First-principles data

* FeCo2Ge4 (C2/m): r²SCAN elastic constant (C11) 248 GPa, elastic constant (C12) 74.4 GPa, elastic constant (C13) 56.5 GPa, elastic constant (C22) 197 GPa, elastic constant (C23) 80.6 GPa, elastic constant (C33) 268 GPa
* monoclinic CdAg2SiTe3Se (No. 8): r²SCAN+rVV10 elastic constant (C46) -0.1 GPa
* monoclinic MnCdH2F8 (No. 12): r²SCAN+U+rVV10 magnetisation 0.25 T
* C19H13Cl2NO2S (P-1): r²SCAN+rVV10 electron mass (at 11° from a) 4.6 m_e, electron mass (at 16° from b) 7.0 m_e
* orthorhombic RuV12Ge3 (No. 47): r²SCAN interband ε2 (0.5 eV) 125, interband ε2 (0.75 eV) 72, interband ε2 (1 eV) 57, interband ε2 (1.25 eV) 53, interband ε2 (1.5 eV) 46, interband ε2 (2 eV) 29
* tetragonal SnMn7N2 (No. 123): r²SCAN interband ε2 (3 eV) 12, interband ε2 (5 eV) 8.4
* monoclinic Sc3TeSe (No. 11): r²SCAN electrons per atom (filled shells, Sc 3d) 2.0, band centre from the Fermi level (filled shells, Sc 3d) -2.00 eV, electrons per atom (filled shells, Te 5s) 1.7, band centre from the Fermi level (filled shells, Te 5s) -12.83 eV, electrons per atom (filled shells, Te 5p) 4.6, band centre from the Fermi level (filled shells, Te 5p) -4.52 eV
* cubic LaKFr2I6 (No. 225): HSE calculated band gap 4.40 eV
* hexagonal Zn2Ag3Ca (No. 194): r²SCAN calculated band gap 0.00 eV
* tetragonal Sn3Pt4Sr2As (No. 115): r²SCAN colour CIELAB (L*) 81, colour CIELAB (a*) 0.00, colour CIELAB (b*) 14, colour CIELAB (C*) 14
* CaNiH3BP2O10 (C2/c): r²SCAN+U shifted to the HSE06 gap onset of direct absorption at 1 per μm 6.35 eV, calculated onset above band gap 0.04 eV, onset of direct absorption at 10 per μm 6.40 eV, direct absorption at 589 nm 0.00 per μm, efficiency of an ideal solar cell 0.5 μm thick by direct absorption 0.0 %
* LaCuGa2Al4 (P4/mmm): r²SCAN formation energy -0.45 eV per atom
* orthorhombic InAuS2 (No. 49): r²SCAN + spin-orbit coupling valence spin splitting 0.00 meV, valence spin splitting coefficient α 0.00 eV Å, conduction spin splitting 0.00 meV, conduction spin splitting coefficient α 0.00 eV Å
* orthorhombic ScTeBr (No. 59): r²SCAN+rVV10 nearest neighbours (Sc–Br) 2.67 Å, nearest neighbours (Sc–Te) 2.91 Å
* monoclinic MnMgO2 (No. 11): r²SCAN+U distance to the next valence band of its spin 0.00 eV
* trigonal Ga3NiCo2 (No. 164): r²SCAN resistivity times mean free path along worst axis 19.1 ×10⁻¹⁶ Ω m²
* monoclinic ReCs2F7 (No. 15): r²SCAN mean Bader basin volume (Cs) 35.0 Å³, mean Bader basin volume (Re) 9.7 Å³, mean Bader basin volume (F) 15.0 Å³
* orthorhombic InRh4As3 (No. 44): r²SCAN interband ε2 (3 eV) 14, interband ε2 (5 eV) 13
* orthorhombic In6Mg6La (No. 71): r²SCAN shear modulus 27.0 GPa, Young's modulus 68.1 GPa, Poisson ratio 0.26, density 5.16 g/cm³, hydrostatic bulk modulus 46.7 GPa, universal anisotropy index 0.36
* rhombohedral Au2SbTe (No. 160): r²SCAN unscreened plasma energy of free electrons 6.20 eV, least unscreened plasma energy over polarisations 5.85 eV, lowest plasmon 13.28 eV, plasmonic quality −ε1/ε2 at 633 nm 0.81, sunlight absorbed by an opaque piece 24 %, daylight through a 10 nm film 15 %
* monoclinic InSb2Se4Cl (No. 12): r²SCAN+rVV10 electrons per atom (filled shells, Se 4p) 4.4, band centre from the valence band top (filled shells, Se 4p) -2.38 eV, electrons per atom (filled shells, Cl 3p) 5.5, band centre from the valence band top (filled shells, Cl 3p) -2.98 eV
* Na3HfV2S6 (C2/m): r²SCAN cohesive energy with spin-orbit coupling 4.54 eV/atom
* cubic Rh4FeCuSe8 (No. 216): r²SCAN distance to the next valence band of its spin 0.00 eV
* hexagonal Ir3LaGe2 (No. 191): r²SCAN elastic constant (C11) 324 GPa, elastic constant (C12) 93.9 GPa, elastic constant (C13) 134 GPa, elastic constant (C33) 387 GPa, elastic constant (C44) 88.4 GPa
* Ti3Rh2Pd (P4/mmm): r²SCAN bulk modulus 181 GPa
* trigonal Zn2EuSrO2S2 (No. 156): HSE calculated least direct gap 1.24 eV
* tetragonal HfSr2O4 (No. 142): r²SCAN quadrupole coupling size (Hf) 358 MHz, highest NQR line (Hf) 76.7 MHz
* monoclinic AuRbCsP (No. 11): HSE calculated band gap 1.32 eV
* tetragonal ZnRb3F7 (No. 127): r²SCAN nearest neighbours (Zn–F) 1.87 Å, nearest neighbours (Rb–F) 2.77 Å
* tetragonal NbTiZr6 (No. 139): r²SCAN shear modulus 21.5 GPa, Young's modulus 59.6 GPa, Poisson ratio 0.39, density 6.51 g/cm³, hydrostatic bulk modulus 87.7 GPa, universal anisotropy index 0.87
* Hf2Ni (I4/mcm): r²SCAN nearest neighbours (Ni–Ni) 2.61 Å, nearest neighbours (Hf–Ni) 2.72 Å
* monoclinic Ag2RbAs3Se6 (No. 14): r²SCAN+rVV10 energy above hull 0.0 meV/atom, cohesive energy 3.06 eV/atom, density 5.13 g/cm³